Q: What does HSE12 give for the BaPt4In6(0 0 1) surface (space group I-42m) (5.0 Å thick)?
A: The DOS within ~0.2 eV of EF is 0.339 states/eV per atom.

Q: What does vdW-DF-C09 give for the VWAl(11-20) surface (space group P3m1) (10.8 Å thick)?
A: The DOS within ~0.2 eV of EF is 0.848 states/eV per atom.

Task: estimate the DFT-r2SCAN result for the Cu4ZnAl(0 1 0) surface (space group C2/m) (7.0 Å thick) (remark: doubtful).
Answer: DOS within ~0.2 eV of EF 0.354 states/eV per atom

Task: estimate the DFT-PBEsol result for CaYZn4 (space group Immm).
Answer: DOS within ~0.2 eV of EF 0.581 states/eV per atom, Voigt–Reuss–Hill shear modulus 35.83 GPa, modulus of elasticity (Hill average) 90.05 GPa, ν (Hill average) 0.257, vL (polycrystal) 4.491 km s⁻¹ and shear sound speed (polycrystalline) 2.570 km s⁻¹

Q: What does HISS give for the (110) surface of MgRuCoSi (space group F-43m) (12.3 Å film)?
A: The DOS within ~0.2 eV of EF is 0.310 states/eV per atom.

Task: estimate the AM05 result for the CaPtSn(10-10) surface (space group P-62m) (19.1 Å thick).
Answer: DOS within ~0.2 eV of EF 0.458 states/eV per atom

Q: What does DFT-HSE06 give for the IrCu3(10-10) surface (space group P63/mmc) (9.0 Å thick)?
A: The DOS within ~0.2 eV of EF is 0.543 states/eV per atom.

Q: What does r²SCAN+SOC give for BaMgAg (space group P4/nmm)?
A: The DOS within ~0.2 eV of EF is 0.866 states/eV per atom.

Task: estimate the DFT-PBEsol result for a (001)-oriented film of Pt2NiCu3 (thickness: approx. 11 Å, indexing: ordered cell, substitution: Fe for outermost Cu) (remark: doubtful).
Answer: DOS within ~0.2 eV of EF 0.953 states/eV per atom and spin polarisation near the Fermi level -33.18 %

Task: estimate the vdW-DF-C09 result for Co2Ag2Cu (space group R3m).
Answer: DOS within ~0.2 eV of EF 1.022 states/eV per atom, spin polarisation near the Fermi level -69.51 % and largest atomic spin magnetic moment 1.719 Bohr magnetons

Task: estimate the r²SCAN+D3(BJ)-ATM result for the Ag8Cu(0 0 1) surface (space group P-1) (12.2 Å thick).
Answer: DOS within ~0.2 eV of EF 0.261 states/eV per atom

Task: estimate the optB88-vdW result for the Mg7Sn(1 0 0) surface (space group I4/mmm) (6.7 Å thick).
Answer: DOS within ~0.2 eV of EF 0.511 states/eV per atom

Q: What does optPBE-vdW give for the BaCaPt(1 0 0) surface (space group P4/nmm) (9.4 Å thick)?
A: The DOS within ~0.2 eV of EF is 0.508 states/eV per atom.

Task: estimate the r²SCAN+SOC result for ZrAu2Al (space group Fm-3m) (remark: doubtful).
Answer: DOS within ~0.2 eV of EF 0.317 states/eV per atom

Task: estimate the WC result for the (110) surface of MgSc2Co (space group P4/mmm) (8.8 Å film).
Answer: DOS within ~0.2 eV of EF 0.840 states/eV per atom and largest atomic spin magnetic moment 0.002 Bohr magnetons

Q: What does DFT-HSE06 give for the (110) surface of PtCuAl (space group F-43m) (8.2 Å film)?
A: The DOS within ~0.2 eV of EF is 0.267 states/eV per atom.

Task: estimate the optB86b-vdW result for a (100)-oriented film of WCo2Ni (t_film ≈ 9 Å, surface ∥ parent {110}_tet, Pt replacing the outermost Co).
Answer: DOS within ~0.2 eV of EF 1.126 states/eV per atom

Q: What does r²SCAN+SOC give for the Nb2Cu(0 0 1) surface (space group P4/nmm) (9.0 Å thick)?
A: The DOS within ~0.2 eV of EF is 0.999 states/eV per atom.

Q: What does DFT-r2SCAN give for the (001) surface of K3WS4 (space group I-43m) (7.6 Å film) (remark: doubtful)?
A: The DOS within ~0.2 eV of EF is 0.732 states/eV per atom.

Q: What does EV93 give for the Zr2Ni2Ag(1 0 1) surface (space group P4/mbm) (8.9 Å thick)?
A: The DOS within ~0.2 eV of EF is 0.924 states/eV per atom.

Q: What does DFT-HSE06 give for the (11-20) surface of Fe5Ge (space group P-3m1) (4.0 Å film)?
A: The DOS within ~0.2 eV of EF is 0.354 states/eV per atom, the spin polarisation near the Fermi level is -26.90 % and the largest atomic spin magnetic moment is 3.055 Bohr magnetons.

Q: What does optB86b-vdW+SOC give for the NbNi8(1 0 0) surface (space group I4/mmm) (3.7 Å thick)?
A: The DOS within ~0.2 eV of EF is 1.620 states/eV per atom, the largest atomic spin magnetic moment is 0.621 Bohr magnetons and the maximum on-site orbital magnetic moment (absolute value) is 0.052 Bohr magnetons.

Q: What does WC give for the CaPtAl(1 0 0) surface (space group Pnma) (10.6 Å thick) (remark: doubtful)?
A: The DOS within ~0.2 eV of EF is 0.575 states/eV per atom.

Q: What does DFT-r2SCAN give for NbNi2Al (space group P63/mmc)?
A: The DOS within ~0.2 eV of EF is 0.561 states/eV per atom.

Q: What does DFT-PBEsol give for the EuCoGe3(1 0 0) surface (space group I4mm) (8.5 Å thick)?
A: The DOS within ~0.2 eV of EF is 1.250 states/eV per atom, the spin polarisation near the Fermi level is 47.40 % and the largest atomic spin magnetic moment is 6.747 Bohr magnetons.

Q: What does optB88-vdW give for an isolated sheet of WVS4 (space group Pmma) (2-layer)?
A: The DOS within ~0.2 eV of EF is 0.493 states/eV per atom.

Q: What does DFT-PBEsol give for the (100) surface of Pd5Au2Te (space group I4/mmm) (6.1 Å film)?
A: The DOS within ~0.2 eV of EF is 0.798 states/eV per atom.

Q: What does DFT-HSE06 give for the (110) surface of Fe2Ni3Cu (space group P4/mmm) (10.5 Å film)?
A: The DOS within ~0.2 eV of EF is 0.257 states/eV per atom, the spin polarisation near the Fermi level is -13.51 % and the largest atomic spin magnetic moment is 3.400 Bohr magnetons.

Q: What does r²SCAN+SOC give for the Mo4BSi(1 1 0) surface (space group P4/mcc) (8.1 Å thick)?
A: The DOS within ~0.2 eV of EF is 0.778 states/eV per atom.

Task: estimate the SCAN+rVV10 result for the LaPdBi2(1 0 0) surface (space group P4/nmm) (9.3 Å thick).
Answer: DOS within ~0.2 eV of EF 0.596 states/eV per atom

Task: estimate the HSE12 result for the (010) surface of Nb2Ni2GeSi (space group Pmc21) (7.1 Å film).
Answer: DOS within ~0.2 eV of EF 0.454 states/eV per atom

Task: estimate the DFT-PBEsol result for the Ti8C2N3(1 1 0) surface (space group C2/m) (15.3 Å thick).
Answer: DOS within ~0.2 eV of EF 0.730 states/eV per atom